Calculated properties

At the an optimally tuned hybrid (PBE-based) level, Zn8Cd4Mg3PbSe16 (No. 115) shows a tuned share of exact exchange at short range of 30.1 % and a spread of the Wannier function that it's tuned on of 4.05 Å².